optB88-vdW predicts that MgCaSb (I4/mmm) (uniaxial strain ε = -2% along [001]) has a DOS within ~0.2 eV of E<sub>F</sub> of 0.229 states/eV per atom.
r2SCAN meta-GGA gives Pt2NiAl3 (P-4m2) (at 12 GPa) a DOS within ~0.2 eV of E<sub>F</sub> of 0.446 states/eV per atom.
HSE06 hybrid DFT predicts that ZrTiSe2Te2 (P-3m1) has a DOS within ~0.2 eV of E<sub>F</sub> of 0.296 states/eV per atom.
r2SCAN meta-GGA gives AuLuP<sub>2</sub> (P4/nmm) a DOS within ~0.2 eV of E<sub>F</sub> of 0.320 states/eV per atom.
DFT-LDA predicts that TiAl3-type Pt<sub>3</sub>V has a DOS within ~0.2 eV of E<sub>F</sub> of 0.952 states/eV per atom, a ⟨v<sub>F</sub>⟩ of 3.036 10⁵ m/s, a spin polarization around the Fermi energy of 26.13 % and a maximum local spin moment of 0.553 μ_B. As measured, Pt3V (phase not stated) has an ordered moment of 1 μB (for V, 1.7 K, atomically ordered).
r2SCAN meta-GGA gives MoHf<sub>4</sub>C<sub>2</sub>N<sub>3</sub> (I4mm) a DOS within ~0.2 eV of E<sub>F</sub> of 0.356 states/eV per atom.
GGA-PBEsol gives Ag<sub>6</sub>Au<sub>2</sub>V (C2/m) (remark: not the ground state) a DOS within ~0.2 eV of E<sub>F</sub> of 0.577 states/eV per atom, a spin polarization around the Fermi energy of 35.72 % and a maximum local spin moment of 2.287 μ_B.
rMS-RPBEl predicts that Zn<sub>3</sub>AgPt<sub>4</sub> (I4/mmm) (lattice parameters set to Pt<sub>4</sub>CuZn<sub>3</sub> values) has a DOS within ~0.2 eV of E<sub>F</sub> of 0.254 states/eV per atom.